{"compound": "delafossite RhPdO2", "system": "-3% uniaxial strain parallel to [11-20]", "method": "revTPSS", "density of states within about 0.2 eV of the Fermi level [states/eV per atom]": 0.150}
{"compound": "BaNi3Ga2", "space_group": "P6/mmm, #191", "method": "HSE06 hybrid DFT", "density of states within about 0.2 eV of the Fermi level [states/eV per atom]": 0.369, "shear modulus (Hill average) [GPa]": 38.39, "Young's modulus (Hill average) [GPa]": 101.2, "elastic constant C11 [GPa]": 126.8, "elastic constant C12 [GPa]": 57.22, "elastic constant C13 [GPa]": 80.86}